Simulation summary

Q: What does r²SCAN+rVV10 give for a free-standing (001) slab of polar orthorhombic (Pca21) HfO2 with 8 cation layers (P ∥ c, 2 H2O(ads) per face and 1 H⁺ transferred (+ face → − face) per 26 Å² cell) (remark: not checked against measurements)?
A: The diagonal component of the surface stress tensor along the 5.01 Å cell edge (tension positive) is 0.01 N/m, the tension-positive surface stress at right angles to the cell's 5.01 Å side is -1.38 N/m and the abs. shear surface stress (along the 5.01 Å cell axis) is 0.42 N/m.